Computed values

formula & case & functional & remark & lg(k$_f$/s⁻¹), ZPE-corrected, at 125 °C & lg(k$_f$/s⁻¹), ZPE-corrected, at 400 °C \\
\hline
near-interface Si dangling bond (back bonds: 2 N, 1 O) in Si$_4$O$_5$N$_2$ on Si(001) & 4.1 Å into the amorphous Si4O5N2 from interface 1, total charge 0, reaction: Si-F + H2O → Si-OH + HF & r2SCAN+rVV10 + transition-state theory with a kT/h prefactor & one path at one site in one model; an end point may not be fully relaxed; not checked against measurements & -7.2 & 1.3 \\